DFT results

In experiments on As2SiZn (I-42d), the smallest direct gap is 2.13 eV (chalcopyrite, 300 K, A transition, pseudodirect material) and the band gap is 1.7 eV (chalcopyrite, 298 K). With HSE, we obtain for chalcopyrite As2SiZn (I-42d) a calculated least direct gap of 1.75 eV and a calculated band gap with spin-orbit coupling of 1.68 eV.
Calculations on GaSe(0001) [P63/mmc] covered by TaB2(10-12) with r²SCAN+rVV10 with HSE06 band edges (remark: this method failed a lab check: a barrier's change between two metals on one substrate) yield an electron barrier of 1.06 eV and a hole barrier of 0.734 eV.
Calculations on the cadmium gallium oxide CdGa2O4 (Pnma) with HSE yield a complexity factor of the electrons in HSE06 of 1, an electron mass in HSE06, in the lightest direction of 0.23 mₑ, an electron mass in HSE06, in the heaviest direction of 0.24 mₑ, a least vertical distance from the electrons' band to the next, near its edge, in HSE06 of 2.25 eV, an assured complexity factor of the electrons in HSE06 of 1 and an assured density-of-states mass of the electrons in HSE06 of 0.23 mₑ.
Calculations on a Cu2HgGeS4(001)/WO3(001) junction with r²SCAN+rVV10 yield a work of separation of 0.477 J/m², a shortest distance across of 2.00 Å and an interface dipole of -1.49 eV.
Calculations on Pna21 CdP2(110) on I-42d CuGaS2(101) with r²SCAN+rVV10 with HSE06 band edges yield a valence offset (film less substrate) of 0.118 eV and a conduction offset (film less substrate) of 0.0518 eV.
Calculations on a HoN(100)/Ge(111) stack with r²SCAN+rVV10 with HSE06 band edges (remark: 4f levels left out) yield a valence offset (film less substrate) of -0.538 eV and a conduction offset (film less substrate) of -0.380 eV.
Calculations on a WS2(0001)/SiC(111)B [F-43m] stack with r²SCAN+rVV10 with HSE06 band edges yield a valence offset (film less substrate) of 0.162 eV and a conduction offset (film less substrate) of -0.558 eV.
With r²SCAN+rVV10 with HSE06 band edges, we obtain for an YNiSb(110)/Li2S(110) stack a valence offset (film less substrate) of 2.93 eV and a conduction offset (film less substrate) of -0.990 eV.
Experimentally, TiN on Si has a Schottky barrier for electrons of 0.49 eV ((100) face, n-type, I-V) and a Schottky barrier for holes of 0.69 eV (p-type, as-deposited reactively sputtered TiN film). With r²SCAN with HSE06 band edges, we obtain for Si(111) with a TiN overlayer (remark: this method failed a lab check: a barrier's change between two nitrides or other such compounds on Si or Ge) an electron barrier of 0.463 eV and a hole barrier of 0.656 eV.
With r²SCAN+rVV10, we obtain for an Ag(111)/Ca2Si(100) junction (remark: this method failed a lab check: work of separation) a work of separation of 1.58 J/m².
With r²SCAN+rVV10 with HSE06 band edges, we obtain for a B6P(10-11)/CdZnTe2(112) [zincblende (110)] stack a valence offset (film less substrate) of -0.690 eV and a conduction offset (film less substrate) of 0.984 eV.
With r²SCAN+rVV10, we obtain for a NaHoS2(0001)/SnSe2(0001) junction a work of separation of 0.412 J/m², a shortest distance across of 3.11 Å and an interface dipole of -2.30 eV.
With r²SCAN+rVV10, we obtain for a CaCl2(010)/LaCuO2(11-20) junction a work of separation of 0.849 J/m², a shortest distance across of 2.34 Å and an interface dipole of 3.37 eV.
With r²SCAN, we obtain for Heusler AlHfPd2 a volume of 16.3 Å³ per atom.
Calculations on I-42d ZnSnAs2(100) on P63/mmc CuAlO2(10-10) with r²SCAN+rVV10 with HSE06 band edges yield a valence offset (film less substrate) of 1.51 eV and a conduction offset (film less substrate) of -1.35 eV.
With r²SCAN+rVV10, we obtain for a Cs2SnCl6(111)/Sb2Te2Se(0001) junction a work of separation of 0.197 J/m², a shortest distance across of 3.75 Å and an interface dipole of -0.231 eV.